Computed values

crystal, space group, system, theory, remark, result
iridium (Ir), #225, "isolated [110] nanowire with a diameter of 2.15 nm, made, periodic cell of 69 atoms, current parallel to the wire, at 300 K", r2SCAN, not checked against measurements, ballistic conductance 69.7 G₀; ballistic conductance per cross-sectional area 1.49 ×10¹⁵ S/m²; ratio to the bulk's ballistic conductance per area 0.743; ratio to the bulk's conductivity (at the same constant relaxation time) 0.468
ordered PbZr0.5Ti0.5O3, #160, zirconium-site cerium, HSE06, this charge state isn't settled, "distance from the Ce atom to its nearest neighbour, O (charge -2) 2.19 Å; displacement of the Ce atom from the lattice site (charge -2) 0.13 Å"
quartz (silica), #154, "silicon-site tin next to an interstitial sodium atom, net charge +1 e", r2SCAN, such values missed their lab check, initial-state O 1s binding-energy shift from the perfect crystal (one atom 3.0 Å from the defect's centre) 1.17 eV; initial-state Si 2p binding-energy shift from the perfect crystal (one atom 3.3 Å from the defect's centre) 1.04 eV; initial-state Si 2p binding-energy shift from the perfect crystal (one atom 3.4 Å from the defect's centre) 1.08 eV; initial-state O 1s binding-energy shift from the perfect crystal (one atom 3.4 Å from the defect's centre) 1.25 eV; initial-state O 1s binding-energy shift from the perfect crystal (one atom 3.6 Å from the defect's centre) 0.94 eV; initial-state O 1s binding-energy shift from the perfect crystal (one atom 4.0 Å from the defect's centre) 1.15 eV
wurtzite gallium nitride, -, "gallium-site rhodium, charge 0, spin 1, about C3v symmetry, nucleus: Ga with 4 N at 1.94 to 1.96 Å, 3.15 Å from the atom with the most spin, mean of 3 alike", HSE06, the isotropic part lacks core polarization, principal ⁶⁹Ga hyperfine value (smallest in size) -11.0 MHz; principal ⁶⁹Ga hyperfine value (middle in size) -12.5 MHz; principal ⁶⁹Ga hyperfine value (largest in size) -13.1 MHz
bare Co(0001), -, "band of the N-H stretch of NH bonded to C and two Co (one mode per cell) at the reacting site after the step aniline → NHPh* + H* (aniline dissociates at a bond to H), 0.8 nm² cell", rev-vdW-DF2, the product may have lower forms, mean length of the stretching bonds 1.032 Å
a 5-atom Mn cluster on β-Si3N4(10-10) with 4.5 NH2 and 4.5 NH per nm², -, unreacted with the surface, r2SCAN+rVV10, this method missed its lab check; the flat form isn't level, energy of the heaped or upright form less the flat-lying form -1.19 eV
paraguanajuatite (bismuth(III) selenide), -, interstitial sodium atom, r2SCAN+rVV10 with HSE06 band edges, a lower state may be missing; this method missed its lab check, highest stable charge 1 e; lowest stable charge 0.00 e
the aqueous cleavage of the Ge-Ge bond of GeH2(GeH3)-GeH3 (a cluster model of germanium) by F⁻, -, "1 further explicit water, etchant at 1 mol/L, an alternative to the lowest path found, direct path with no adduct", r2SCAN-D4/SMD//B3LYP-D4, "this method missed its lab check; rough, as a constrained structure stands in for a saddle; with so few waters the barrier may be far off; ωB97M-V's barriers for Ge and SiGe are far above those from measured etch rates", Gibbs energy barrier at 25 °C (largest rise from the reactants or any minimum reached first) 109.9 kJ/mol
amorphous In-Zn oxide (In:Zn = 1:2), -, "O atom (neighbours Zn at 2.00 Å (which has 4 O), Zn at 2.05 Å (4 O), In at 2.20 Å (6 O), In at 2.22 Å (5 O)), defect-free, quenched sample 7, 1 eV broadening, energy scale calibrated to ZnO's measured peak", r2SCAN with half a core hole, such values missed their lab check; a learned potential made the glass, onset of the O K-edge absorption (where the cross-section reaches 0.25 Mb) 531.34 eV; centroid of the O K-edge absorption (over 528 to 548 eV) 538.61 eV; peak energy of the O K-edge absorption (1st of 3 peaks) 534.3 eV; peak energy of the O K-edge absorption (2nd of 3 peaks) 538.3 eV; peak energy of the O K-edge absorption (3rd of 3 peaks) 542.2 eV
"indium gallium oxide (amorphous, 2 In per 1 Ga)", -, "O atom (bonded to 1 In and 2 Ga; 2.62 Å from the defect) at an O vacancy holding two H (charge 0; as two H on metals; the missing O was bonded to 1 In and 2 Ga; nearest metals Ga at 2.0 Å, Ga at 2.1 Å, In at 2.4 Å, In at 2.9 Å and Ga at 3.6 Å)", HSE06 on r2SCAN geometries, such values missed their lab check; a learned potential made the glass, quadrupole coupling C_Q of ¹⁷O 6.22 MHz
the product complex of the gas-phase abstraction Ir(Me-amd)(CO)2 + O → Ir(CH3NC(CH2)NCH3)(CO)2 + OH, -, "triplet; Me-amd: N,N'-dimethylacetamidinate", ωB97X-D3(BJ), -, C-H distance (bond that the reaction breaks) 4.70 Å; C-H Mayer bond order (bond that the reaction breaks) 0.00; O-H distance (bond that the reaction forms) 0.96 Å; O-H Mayer bond order (bond that the reaction forms) 0.97
Mg at the Σ3 (112)[1-10] symmetric tilt grain boundary in fcc Rh, -, 1.41 solute atoms per nm², r2SCAN, this method missed its lab check, segregation energy from its most stable site in bulk Rh (negative if bound) (most stable site) -0.17 eV
"bare cubic TaN(100), distorted", -, "C atom (bonded to F and 2 C, and to Ta of the surface) of intact adsorbed hexafluorobutadiene, coverage 0.65 per nm²", r2SCAN+rVV10, "the thin slab distorts; the surface is metastable, as it has a lower form; at best metastable, as a reacted form is lower", bond length C-F 1.35 Å; shortest bond length C-C 1.37 Å; longest bond length C-C 1.53 Å; bond length C-Ta (to the surface) 2.78 Å; height above the adsorbate-free surface's top heavy atom 1.9 Å
amorphous In-Ga oxide (In:Ga = 1:1), -, "In atom (bonded to 6 O at 2.05 to 2.43 Å) (the lower in coupling of 2 such), defect-free, quenched sample 7", LAK on r2SCAN geometries, "such values missed their lab check, which had only other elements; a learned potential made the glass", quadrupole coupling C_Q of ¹¹⁵In -375 MHz
interstitial O near the interface of SiO2 on Si(111), -, "2.8 Å into the Si from interface 1, bonded to 2 Si at charge 0", r2SCAN, one site in one model; shallow levels aren't counted, stable charge across the gap of Si 0.00 e
reaction of adsorbed Ru(CO)5 with adsorbed O to give adsorbed Ru(CO)4 and adsorbed CO2 on Ru(0001) pre-covered with 5.0 O atoms per nm², -, 1.59 nm² surface supercell, optB88-vdW//rev-vdW-DF2, "the same calculation in rev-vdW-DF2 missed its lab check on clean surfaces' barriers; a ligand is bound by another atom than usual; an adsorbed state may be short-lived; the barrier may be far too high, as the path may not begin at the reactant's lowest pose", activation barrier from the separately adsorbed reactants 2.20 eV
ordered Ga0.125Al0.875N, #8, "gallium-site gold, alloy with ordered site occupancies", DD-RSH-CAM, -, "distance from the Au atom to its nearest neighbour, N (charge +4) 2.04 Å; displacement of the Au atom from the lattice site (charge +4) 0.65 Å; distance from the Au atom to its nearest neighbour, N (charge +1) 2.13 Å; displacement of the Au atom from the lattice site (charge +1) 0.01 Å; distance from the Au atom to its nearest neighbour, N (charge 0) 2.13 Å; displacement of the Au atom from the lattice site (charge 0) 0.11 Å"
"the aqueous cleavage of the Si-Ge bond of SiH-Ge at a corner of a ten-atom cage cut from silicon and capped with H, as on a (111) face, with Si elsewhere (a cluster model of SiGe) by water", -, "3 further explicit waters, in pure water, associative path", PBE0-D3(BJ)/SMD//B3LYP-D4, "this method missed its lab check; no saddle was found, so a constrained structure stands in for it", "Gibbs energy of the second transition state relative to the separated reactants (Si-Ge breaks, 25 °C) 124.9 kJ/mol"
sapphire (aluminum oxide), -, "aluminum-site tantalum, net spin moment: 0 μB for charge +2, 1 μB for charge +1", DD-r2SCAN, "the carrier changes its orbital on the way; such barriers missed their lab check, and real ones can be far lower", Marcus capture barrier (electron capture at charge +2) 2.42 eV
gaseous AlMe(OiPr), -, name: isopropoxo(methyl)aluminium, binary-encounter-Bethe (BEB) theory on G0W0 levels//ωB97X-D3(BJ), not checked against measurements, total electron-impact ionization cross section at 8 eV 0.0788 Å²; total electron-impact ionization cross section at 10 eV 0.435 Å²; total electron-impact ionization cross section at 12 eV 1.05 Å²; total electron-impact ionization cross section at 15 eV 2.83 Å²; total electron-impact ionization cross section at 20 eV 6.77 Å²; total electron-impact ionization cross section at 30 eV 12.2 Å²
Al3Ni2, #164, "suspended (11-20)-oriented film, 1 nm in thickness,, 5 atomic layers thick, [1-100] transport direction, T = 300 K", r2SCAN, not checked against measurements, ballistic conductance per width (Fermi level shifted by -0.2 eV) 8.25 G₀/nm; ballistic conductance per width (Fermi level shifted by -0.1 eV) 8.07 G₀/nm; ballistic conductance per width (Fermi level shifted by +0.1 eV) 6.54 G₀/nm; ballistic conductance per width (Fermi level shifted by +0.2 eV) 6.93 G₀/nm
splitting of surface-bound SiH4 into adsorbed SiH3 and one hydrogen adatom on the silicon-terminated (112) face of tetragonal MoSi2 precovered with 9.7 fluorine atoms per square nanometer, -, 1.24 nm² surface supercell, r2SCAN+rVV10//rev-vdW-DF2, not checked against measurements; the surface itself rearranges; may include a further rebuilding of the surface, reaction energy (each species adsorbed separately) -0.13 eV
Ni, Fm-3m, "step along [011] on the (100) surface, unreconstructed, one layer high, from the vicinal (7 -1 1) surface with terraces 8.6 Å wide", r2SCAN+rVV10 on rescaled PBEsol geometries, this method missed its lab check, step formation energy per period 182 meV; step formation energy per length 74.3 meV/Å
"reaction in water in which HF, acting with acetic acid, cleaves the Si–O bond of a Si(OSiH3)F2-OSiH3 cluster used to model SiO2", -, "3 extra explicit H2O, [preassociated etchant] = 1 M, associative mechanism", ωB97M-V/C-PCM//B3LYP-D4, this method missed its lab check, Gibbs energy of the product complex relative to the separated reactants (25 °C) 31.7 kJ/mol
gas-phase dissociative ionization e⁻ + Zr(OEt)2 → Zr(OEt)⁺ + OEt + 2 e⁻, -, -, CCSD(T)//ωB97X-D3(BJ), not checked against measurements; a ground state's spin is unsure; a structure keeps a stray imaginary mode, thermochemical threshold energy at 0 K 11.00 eV
"hydroxylated monoclinic ZrO2(-111), with 4.5 bridging OH per nm²", -, "surface Zr atom (bonded to 6 O, and to C of the adsorbate; 1.6 Å below the adsorbate-free surface's top heavy atom) beside intact adsorbed Ru(EtCp)2, coverage 0.75 per nm²", r2SCAN+rVV10, -, shortest bond length Zr-O 2.00 Å; longest bond length Zr-O 2.32 Å; bond length Zr-C (to the adsorbate) 2.89 Å
Ga2O3 in the amorphous state, -, "Ga atom (with a share of the trapped electrons; neighbours O at 1.94, 1.96, 2.02 and 2.02 Å; nearest metal Ga at 2.42 Å; 3.49 Å from the defect) at an O vacancy holding one H (charge -1; as H on metal; the missing O was bonded to 3 Ga; nearest metals Ga at 1.9 Å, Ga at 2.0 Å, Ga at 2.2 Å, Ga at 3.0 Å and Ga at 3.2 Å)", r2SCAN, such values missed their lab check; a learned potential made the glass; metals trap two of the electrons, quadrupole coupling C_Q of ⁷¹Ga -15.0 MHz; field-gradient asymmetry η 0.45
reaction Mo((CH3)3CN)2Cl2* → Mo((CH3)3CN)Cl2* + (CH3)3CN* on Mo(110) precovered with 3.4 C2H5 per nm², -, 1.75 nm² surface supercell, RPBE//rev-vdW-DF2, -, "energy of the transition state relative to the gas-phase reactant 1.23 eV; energy of the transition state less that on the clean surface, both relative to the gas 2.79 eV"
amorphous gallium zinc oxide (5:1 Ga:Zn) with one O replaced by F, -, "O position with first-shell Ga at 1.83, 1.84, 1.92 Å in the undefected host, E_F at the CB minimum, (1/2)F2 and (1/2)O2 as energy references", HISS, a learned potential made the glass; not checked against measurements; one site in one model; includes a lasting rearrangement of the glass, formation energy (charge +1) 1.30 eV
the aqueous cleavage of the Si-N bond of Si(NHSiH3)2(NH2)-NH2 (a cluster model of silicon nitride) by HO2⁻ (keeping its O-O bond), -, "3 further explicit waters, etchant at 1 mol/L, associative path", ωB97M-V/SMD//B3LYP-D4, this method missed its lab check, electronic energy of the reactant complex relative to the separated reactants -42.3 kJ/mol; electronic energy of the first transition state relative to the separated reactants (Si-O forms) -26.9 kJ/mol; electronic energy of the first intermediate relative to the separated reactants (adduct) -46.0 kJ/mol; electronic energy of the second transition state relative to the separated reactants (H transfer) -27.5 kJ/mol; electronic energy of the second intermediate relative to the separated reactants (adduct) -61.0 kJ/mol; electronic energy of the third intermediate relative to the separated reactants (adduct) -63.0 kJ/mol
wurtzite AlN, P63mc, "Hf on Al's site next to a vacancy of N, net spin 1 μB at charge -1 and 0 μB at charge -2", HISS, "such barriers missed their lab check, and real ones can be far lower", classical capture barrier from the configuration-coordinate curves (electron capture at charge -1) 0.10 eV; Marcus capture barrier (electron capture at charge -1) 0.09 eV
a-In–Ga–Zn–O with cation ratio In:Ga:Zn = 1:3:6, -, "O atom (bonded to 4 Zn; 3.80 Å from the defect) at an O vacancy (charge +2; the missing O was bonded to 1 Ga and 3 Zn; nearest metals Zn at 2.0 Å, Zn at 2.1 Å, Zn at 2.1 Å, Ga at 2.5 Å and Zn at 3.2 Å)", HSE06 on r2SCAN geometries, "such values missed their lab check; a learned potential made the glass; the sign means little, as η is near 1", quadrupole coupling C_Q of ¹⁷O -2.12 MHz